crystal  symmetry  theory  result
UTc3C  #221  r2SCAN  share of sunlight that a flat surface absorbs 38 %; plasmonic quality −ε1/ε2 at 633 nm 0.00; reflectance at 633 nm 61 %; transmittance of daylight through a film 10 nm thick 11 %; contrast of the reflectance between polarisations at 633 nm 0 points; ratio of the second-greatest to the greatest of the three principal plasma energies 1
BaHgIn  #44  r2SCAN  share of sunlight that a flat surface absorbs 44 %; plasmonic quality −ε1/ε2 at 532 nm 0.25; reflectance at 532 nm 53 %; transmittance of daylight through a film 10 nm thick 28 %; contrast of the reflectance between polarisations at 532 nm 18 points
Zn7Sb2  #166  r²SCAN+rVV10  share of sunlight that a flat surface absorbs 14 %; plasmonic quality −ε1/ε2 at 633 nm 1.50; reflectance at 633 nm 84 %; transmittance of daylight through a film 10 nm thick 14 %; contrast of the reflectance between polarisations at 633 nm 1 points; mean ε2 of the transitions between bands from 800 to 2500 nm 82.6
TlGaSe  #164  r2SCAN  share of sunlight that a flat surface absorbs 53 %; transmittance of daylight through a film 200 nm thick 0.0 %
CoIrB2  Pmc21  r2SCAN  share of sunlight that a flat surface absorbs 43 %; plasmonic quality −ε1/ε2 at 450 nm 0.04; reflectance at 450 nm 54 %; contrast of the reflectance between polarisations at 450 nm 22 points
Mo2Si3  #139  r²SCAN+rVV10  share of sunlight that a flat surface absorbs 44 %; plasmonic quality −ε1/ε2 at 1550 nm 0.66; reflectance at 1550 nm 79 %; contrast of the reflectance between polarisations at 1550 nm 7 points
Ag4BrF2  P4/mmm  r²SCAN+rVV10  share of sunlight that a flat surface absorbs 67 %; plasmonic quality −ε1/ε2 at 1550 nm 0.77; reflectance at 1550 nm 62 %; contrast of the reflectance between polarisations at 1550 nm 9 points
Lu2HfSe4  #65  r²SCAN+rVV10  share of sunlight that a flat surface absorbs 60 %; plasmonic quality −ε1/ε2 at 633 nm 0.00; reflectance at 633 nm 18 %; transmittance of daylight through a film 200 nm thick 4 %; contrast of the reflectance between polarisations at 633 nm 17 points
Zr2Ag2Tl  #139  r2SCAN  share of sunlight that a flat surface absorbs 42 %; plasmonic quality −ε1/ε2 at 300 nm 0.00; reflectance at 300 nm 39 %; transmittance of daylight through a film 10 nm thick 26 %; contrast of the reflectance between polarisations at 300 nm 2 points; ratio of the second-greatest to the greatest of the three principal plasma energies 1
SrRh6As4  P-6m2  r2SCAN  share of sunlight that a flat surface absorbs 47 %; plasmonic quality −ε1/ε2 at 633 nm 0.00; reflectance at 633 nm 50 %; transmittance of daylight through a film 10 nm thick 20 %; contrast of the reflectance between polarisations at 633 nm 4 points; mean ε2 of the transitions between bands from 800 to 2500 nm 26.4
YCo2B2  #139  r2SCAN  share of sunlight that a flat surface absorbs 48 %; transmittance of daylight through a film 200 nm thick 0.0 %; ratio of the second-greatest to the greatest of the three principal plasma energies 0.77
BaBi3Po6  #166  r²SCAN+rVV10  share of sunlight that a flat surface absorbs 42 %; plasmonic quality −ε1/ε2 at 532 nm 0.09; reflectance at 532 nm 65 %; transmittance of daylight through a film 10 nm thick 10 %; contrast of the reflectance between polarisations at 532 nm 2 points
Li2Pt2ZnGe2  Pmm2  r2SCAN  share of sunlight that a flat surface absorbs 25 %; plasmonic quality −ε1/ε2 at 633 nm 2.36; reflectance at 633 nm 82 %; transmittance of daylight through a film 10 nm thick 56 %; contrast of the reflectance between polarisations at 633 nm 4 points; ratio of the second-greatest to the greatest of the three principal plasma energies 0.98
MgNi2Ga  #225  r2SCAN  share of sunlight that a flat surface absorbs 39 %; plasmonic quality −ε1/ε2 at 800 nm 0.65; reflectance at 800 nm 62 %; transmittance of daylight through a film 10 nm thick 42 %; contrast of the reflectance between polarisations at 800 nm 0 points
Lu2PdPt  Fm-3m  r2SCAN  share of sunlight that a flat surface absorbs 33 %; plasmonic quality −ε1/ε2 at 633 nm 1.07; reflectance at 633 nm 65 %; transmittance of daylight through a film 10 nm thick 54 %; contrast of the reflectance between polarisations at 633 nm 0 points; mean ε2 of the transitions between bands from 800 to 2500 nm 20.2
Ti2CO  #166  r2SCAN  share of sunlight that a flat surface absorbs 39 %; plasmonic quality −ε1/ε2 at 633 nm 0.11; reflectance at 633 nm 58 %; transmittance of daylight through a film 10 nm thick 41 %; contrast of the reflectance between polarisations at 633 nm 10 points; ratio of the second-greatest to the greatest of the three principal plasma energies 1
LuMgPd  #189  r2SCAN  share of sunlight that a flat surface absorbs 31 %; plasmonic quality −ε1/ε2 at 633 nm 0.67; reflectance at 633 nm 63 %; transmittance of daylight through a film 10 nm thick 34 %; contrast of the reflectance between polarisations at 633 nm 2 points; mean ε2 of the transitions between bands from 800 to 2500 nm 47.1
BaCu8As4  #87  r2SCAN  share of sunlight that a flat surface absorbs 53 %; plasmonic quality −ε1/ε2 at 555 nm 0.00; reflectance at 555 nm 44 %; transmittance of daylight through a film 10 nm thick 29 %; contrast of the reflectance between polarisations at 555 nm 11 points; ratio of the second-greatest to the greatest of the three principal plasma energies 0.55
ThMo2SiC  #63  r2SCAN  share of sunlight that a flat surface absorbs 42 %; plasmonic quality −ε1/ε2 at 450 nm 0.00; reflectance at 450 nm 50 %; contrast of the reflectance between polarisations at 450 nm 10 points
BaPd2P2  #123  r2SCAN  share of sunlight that a flat surface absorbs 54 %; plasmonic quality −ε1/ε2 at 633 nm 0.00; reflectance at 633 nm 32 %; transmittance of daylight through a film 10 nm thick 52 %; contrast of the reflectance between polarisations at 633 nm 11 points; ratio of the second-greatest to the greatest of the three principal plasma energies 1
Mg2AuGa3  #166  r2SCAN  share of sunlight that a flat surface absorbs 15 %; plasmonic quality −ε1/ε2 at 300 nm 1.80; reflectance at 300 nm 75 %; transmittance of daylight through a film 10 nm thick 19 %; contrast of the reflectance between polarisations at 300 nm 13 points
Hf2CN  #166  r2SCAN  share of sunlight that a flat surface absorbs 37 %; plasmonic quality −ε1/ε2 at 633 nm 0.93; reflectance at 633 nm 54 %; transmittance of daylight through a film 10 nm thick 70 %; contrast of the reflectance between polarisations at 633 nm 10 points; ratio of the second-greatest to the greatest of the three principal plasma energies 1
Mg7Pt8Zn2Ge8  #160  r2SCAN  share of sunlight that a flat surface absorbs 30 %; plasmonic quality −ε1/ε2 at 633 nm 1.47; reflectance at 633 nm 73 %; transmittance of daylight through a film 10 nm thick 51 %; contrast of the reflectance between polarisations at 633 nm 5 points; ratio of the second-greatest to the greatest of the three principal plasma energies 1
Heusler MgPd2Sb  -  r2SCAN  share of sunlight that a flat surface absorbs 43 %; plasmonic quality −ε1/ε2 at 633 nm 0.00; reflectance at 633 nm 39 %; transmittance of daylight through a film 10 nm thick 27 %
ThNi2P2  #129  r2SCAN  share of sunlight that a flat surface absorbs 49 %; plasmonic quality −ε1/ε2 at 633 nm 0.00; reflectance at 633 nm 50 %; contrast of the reflectance between polarisations at 633 nm 8 points; ratio of the second-greatest to the greatest of the three principal plasma energies 1; transmittance of daylight through a film 10 nm thick 24 %
TiWC2  #166  r2SCAN  share of sunlight that a flat surface absorbs 40 %; plasmonic quality −ε1/ε2 at 450 nm 0.00; reflectance at 450 nm 38 %; contrast of the reflectance between polarisations at 450 nm 2 points
Bi2O2(BO3)  #36  r2SCAN  share of sunlight that a flat surface absorbs 77 %; plasmonic quality −ε1/ε2 at 633 nm 0.00; reflectance at 633 nm 11 %; transmittance of daylight through a film 10 nm thick 82 %; contrast of the reflectance between polarisations at 633 nm 6 points; ratio of the second-greatest to the greatest of the three principal plasma energies 0.67
Na2ReP2  #72  r²SCAN+rVV10  share of sunlight that a flat surface absorbs 74 %; plasmonic quality −ε1/ε2 at 633 nm 0.00; reflectance at 633 nm 26 %
Li4Au2InGe  #115  r2SCAN  share of sunlight that a flat surface absorbs 28 %; plasmonic quality −ε1/ε2 at 633 nm 2.44; reflectance at 633 nm 81 %; transmittance of daylight through a film 10 nm thick 62 %; contrast of the reflectance between polarisations at 633 nm 4 points; ratio of the second-greatest to the greatest of the three principal plasma energies 1
LiBiSb2  #164  r2SCAN  share of sunlight that a flat surface absorbs 5 %; plasmonic quality −ε1/ε2 at 350 nm 6.35; reflectance at 350 nm 90 %; transmittance of daylight through a film 10 nm thick 31 %; contrast of the reflectance between polarisations at 350 nm 1 points
ThCo2Si2  #139  r2SCAN  share of sunlight that a flat surface absorbs 51 %; plasmonic quality −ε1/ε2 at 633 nm 0.00; reflectance at 633 nm 41 %; contrast of the reflectance between polarisations at 633 nm 11 points; ratio of the second-greatest to the greatest of the three principal plasma energies 0.74
TiNbB2F2  P3m1  r²SCAN+rVV10  share of sunlight that a flat surface absorbs 49 %; plasmonic quality −ε1/ε2 at 633 nm 0.00; reflectance at 633 nm 46 %; contrast of the reflectance between polarisations at 633 nm 9 points